First-principles data

Rb2K2HgP2 (space group R-3m); TPSS; theoretical VBM–CBM gap 1.05 eV